DFT results

(2×1) Si(100) with H on every dimer atom, one each, etch step (*Si)2(*SiH)SiH + HF(g) + NH3(g) → (*Si)2(*SiH)SiF + H2(g) + NH3(g) (HF replacing H, with NH3 as the proton's relay), 1.18 nm² surface cell / rev-vdW-DF2//r2SCAN+rVV10 (remark: not checked against measurements) / E_coads of both molecules before reaction (negative if bound): -0.86 eV / ΔE (separated reactants → separated products): -0.98 eV / ΔE_rxn (separated reactants → adsorbed products, before desorption): -1.33 eV / desorption energy (E_des) of both product molecules: 0.35 eV